First-principles data

Task: estimate the HSE06 hybrid DFT result for Y2Cu2In (space group P4/mbm) (+0.8% uniaxial strain along [110]).
Answer: DOS near EF (about ±0.2 eV) 0.656 states/eV per atom, energy difference ΔE with respect to the unstrained lattice 0.372 meV atom⁻¹ and σ (uniaxial, tension positive) 0.553 GPa